Ga5P2AsSb2 in R3m, Zn substituting for Ga (next to 1 As and 3 Sb), 20% Zn by vdW-DF-C09 → calculated HOMO-LUMO energy gap ΔEHL 0.000 eV
TiSiC₂ in P3m1, #156, neutral C-site vacancy (next to 3 Si and 1 Ti), under -1.5% of biaxial strain in the (0001) plane (on the ordered crystal's own axes), 32-atom cell by GGA-PBEsol → average outward displacement of the defect's nearest neighbors -0.013 Å, displacement d_max of the most displaced host atom 0.200 Å
AgTa₂Sb₃ in P4̄m2, #115, neutral Sb-site vacancy (5-fold site), 24-atom cell by rVV10 → DOS within ~0.4 eV of EF 0.598 states/eV per atom
CuP₂ in P2₁/c, #14, (001)-oriented surface, 13.9 Å film by GGA-PBE → VBM depth below vacuum 5.3 eV